According to DFT-PBEsol, wurtzite ZnO with Be on 25% of the cation sites ((0001) film at +2% biaxial strain, one quasi-random Zn36Be12O48 cell, uniform polarization reversal through the layered hexagonal structure) (remark: the same calculation in r2SCAN+rVV10 missed its lab check; real films switch at far lower fields) has an intrinsic E$_{c}$ from the steepest slope of the path (forward) of 24.9 MV/cm and an intrinsic coercive field from max. dE/dP along the path, backward switching of 26.3 MV/cm.

At the r2SCAN-D4 on a saddle from the learned potential OrbMol-v2 level, the gas-phase proton-transfer reaction RuCl4 + HBr → RuBrCl3 + HCl (remark: not checked against measurements; DFT didn't confirm this saddle; a ground state's spin is unsure) shows a saddle-point electronic energy on the singlet PES relative to the reactant asymptote of 28.9 kJ mol⁻¹.

According to HSE06 on r2SCAN geometries, a Ga atom (bonded to 4 O at 1.80 to 1.85 Å) in In-Ga-Zn oxide (amorphous, 1:2:1 metal atomic ratio) (defect-free, quenched sample 5) (remark: such values missed their lab check; a learned potential made the glass; the sign means little, as η is near 1) has a ⁷¹Ga QCC (C_Q) of 6.7 MHz.

According to DFT-r2SCAN, the recoil ejection of O from the surface of (100) surface of aluminum, initially bare, with 3.1 oxygen atoms added per square nanometer (kick along the outward normal to the O atom, which has 3 O-Al bonds to the surface and is outermost, 1.27 nm² cell at 0 K) (remark: this method missed its lab check on differences between elements' cohesive energies) has an energy cost of removing a neutral oxygen atom with all atomic positions fixed of 7.97 eV.

According to DD-r2SCAN, Al on Si's site next to a vacancy of C in 4H-SiC in P63mc (on the hexagonal site of Si and the quasi-cubic site of C, net spin 0 μB at charge -1 and 1 μB at charge -2, in a metastable form at charge -1) (remark: the spin is unsure; a lower electronic state was found; such values missed their lab check) has an emission FWHM at 0 K for hole capture in charge state -2 of 0.38 eV.

According to HSE06 on r2SCAN geometries, a Ga atom (bonded to 4 O; 3.07 Å from the defect) at interstitial H (charge +1; as a hydroxyl; nearest metals Ga at 2.3 Å, Ga at 2.4 Å, Ga at 2.6 Å, Zn at 2.6 Å and Ga at 3.1 Å) in gallium zinc oxide (amorphous, 5 Ga per 1 Zn) (remark: such values missed their lab check; a learned potential made the glass; the sign means little, as η is near 1) has a ⁷¹Ga QCC (C_Q) of -10.1 MHz.

At the PBE0-D3(BJ)//ωB97X-D3(BJ) level, Ni(tmeda)Cl$_{2}$ + Cl → Ni(CH$_{3}$N(CH$_{3}$)CH$_{2}$CHN(CH$_{3}$)CH$_{3}$)Cl$_{2}$ + HCl in the gas phase (tmeda: tetramethylethylenediamine) (remark: the same calculation in ωB97M-V missed its lab check on transition metals' reaction enthalpies; spin-contaminated) shows a molar reaction enthalpy Δ$_{r}$H at T = 298 K of -74.2 kJ mol⁻¹.

According to LAK on r2SCAN geometries, R3m InGaZnO$_{4}$ with Ta substituted for 4% of the Ga atoms (4.9×10²⁰ cm⁻³) (crystal with Ga and Zn in separate layers, periodic array of neutral dopants, at the undoped r2SCAN lattice, no spin-orbit coupling) (remark: the same calculation in HSE06 missed its lab check) has a ΔE$_{BM}$ (pristine host, rigid-band model, equal electron density) of 1.119 eV, an optical effective mass of the undoped host in the rigid-band approximation at the same electron concentration of 0.417 mₑ and a ħω_p (unscreened, undoped host in the RBA, equal electron density) of 1.80 eV.

At the DFT-r2SCAN level, B-site Si adjacent to N-site O (Si$_{B}$–O$_{N}$) in h-BN (at the measured lattice, charge 0) shows a ⟨q$_{Bader}$⟩ over 2 B atoms at 1.9 Å from the defect centre of 2.25 e, a ⟨q$_{Bader}$⟩ over 2 N atoms at 2.1 Å from the defect centre of -2.25 e, a ⟨q$_{Bader}$⟩ over 2 N atoms at 2.6 Å from the defect centre of -2.21 e, a ⟨q$_{Bader}$⟩ over 2 B atoms at 2.7 Å from the defect centre of 2.22 e, a ⟨q$_{Bader}$⟩ over 2 N atoms at 3.1 Å from the defect centre of -2.22 e and a ⟨q$_{Bader}$⟩ over 2 B atoms at 3.3 Å from the defect centre of 2.22 e.

According to optB88-vdW//rev-vdW-DF2, SiBr$_{3}$N(CH$_{3}$)$_{2}$* → N(CH$_{3}$)$_{2}$* + SiBr$_{3}$* on the Si-terminated HfSi(210) surface (b < c < a) (remark: not checked against measurements) has a ΔE$_{rxn}$ (species adsorbed separately) of -1.46 eV.

At the PBE0-D3(BJ)//ωB97X-D3(BJ) level, the gas-phase formation of AlI$_{3}$ and CH$_{4}$ from Al(CH$_{3}$)I$_{2}$ and HI by protonolysis (remark: the same calculation in ωB97M-V missed its lab check on activation energies) shows an enthalpy barrier at 298 K with respect to the free reactants on the singlet potential energy surface of 4.3 kJ mol⁻¹.

At the r2SCAN+rVV10 level, a Hf atom (bonded to 4 N, and to 2 O of the surface) of intact adsorbed Hf(NMe2)4 on hydroxylated (001) surface of anatase TiO$_{2}$ with 4.7 terminal OH groups per nm² (coverage 0.78 per nm²) (remark: the real surface's full reconstruction is left out; at best metastable, as a reacted form is lower) shows a distance from Hf to its nearest bonded N neighbour of 2.05 Å, a largest bond length d(Hf–N) of 2.36 Å, a minimum adsorbate–substrate bond length d(Hf–O) of 2.22 Å, a max. Hf-O bond length (adsorbate-substrate) of 2.26 Å and a height relative to the topmost heavy atom of the surface before adsorption of 0.6 Å.

According to r2SCAN+rVV10, P42/nmc tetragonal HfO$_{2}$ containing 3.12% calcium and 6.25% tantalum on the metal sites (stress-free, one quasi-random Hf29Ta2CaO64 cell) (remark: the tetragonal cell is distorted, and is tetragonal only on average) has an average effective coordination number of Ta of 5.7, a mean Ta bond length of 1.981 Å, an average effective coordination number of Hf of 6.8, a mean Hf bond length of 2.138 Å, an average effective coordination number of Ca of 7.9 and a mean Ca bond length of 2.359 Å.

At the r2SCAN+rVV10 level, the reaction SiCl4 → SiCl3* + Cl* (dissociative adsorption) on Co(0001) surface, no adsorbates or surface termination groups (0.84 nm² cell) shows a TS bond length of the Si–Cl bond that is cleaved of 2.09 Å and a lower bound on ν‡ (imaginary mode, absolute value) of 115 cm^-1.

At the ωB97M-V/SMD//B3LYP-D4 level, the first intermediate of hydrolysis of the Si-Ge bond of the SiGe cluster model Si(GeH$_{3}$)(OH)$_{2}$-GeH$_{3}$ in water (3 further explicit waters, in pure water, associative path; at this point: adduct) shows a Wiberg bond index of the Si–Ge bond to the leaving group of 0.88 and a leaving Ge atom charge (IAO) of 0.14 e.

According to DFT-r2SCAN, VN in Fm$\bar{3}$m (in shear on (001) along [110], other stresses relaxed) (remark: in r2SCAN the structure is unstable, or nearly so, even before it's strained; run without spin, though a magnetic state lies lower at the highest stress) has a volume strain ε$_{V}$ under 21% applied shear strain of 0.0 %, a volume strain ε$_{V}$ under 24.5% applied shear strain of 0.0 %, a volume strain ε$_{V}$ under 28% applied shear strain of 0.1 %, a volume strain ε$_{V}$ under 31.5% applied shear strain of 0.3 %, a volume strain ε$_{V}$ under 35% applied shear strain of 0.7 % and a volume strain ε$_{V}$ under 38.5% applied shear strain of 1.5 %.